Computed values

When the (100) facet of triclinic Ca3Cr3(PO4)4 in P-1, No. 2 (Ca-terminated, with O beneath) is calculated with r2SCAN+U, the surface formation energy is 0.80 J/m².
When the (20-1) surface of Ba3Bi2(PO4)4 in C2/c (ending in BiO over 3 O) is calculated with r2SCAN, the surface formation energy is 0.59 J/m².
When the (11-20) surface of Ba3Cr2S6 in R-3c (ending in 2 Ba over 2 S) is calculated with r2SCAN, the surface formation energy is 0.60 J/m².
We ran r2SCAN on the (010) surface of Y2MnS4 in Cmc21 (ending in S over S and Y) and found that its surface formation energy is 1.04 J/m².
When the (010) facet of nickel orthosilicate olivine (terminated by half a plane of Ni, with O beneath) is calculated with r2SCAN+U, the surface formation energy is 1.54 J/m².
We ran r2SCAN on the (110) facet of monoclinic BaGe2F6 in C2/c, No. 15 (F-terminated, with Ba beneath) and found that its surface formation energy is 0.28 J/m².
When the (0001) facet of rhombohedral ordered Sn0.5Ge0.5Te in R-3m, No. 166 (terminated by half a plane of Ge, with Te beneath) is calculated with r2SCAN+rVV10, the surface formation energy is 0.42 J/m².
When the (110) facet of tetragonal La2YSi2 in P4/mbm, No. 127 (terminated by half a plane of Y, with La beneath) is calculated with r2SCAN, the surface formation energy is 1.14 J/m².
When the (106) surface of BaMg2Sn2 in P4/nmm (ending in Mg3Sn over MgSn3) is calculated with r2SCAN, the surface formation energy is 0.65 J/m².
We ran r2SCAN on the (001) surface of SrPd2As2 in I4/mmm (ending in half a plane of Sr over As) and found that its surface formation energy is 0.93 J/m².
When the (100) facet of cubic NbV2O7 in Pa-3, No. 205 (O-terminated, with V beneath) is calculated with r2SCAN, the surface formation energy is 0.56 J/m².
We ran r2SCAN on the (001) facet of Ruddlesden–Popper KLaTiO4 (K-terminated, with O beneath) and found that its surface formation energy is 0.21 J/m².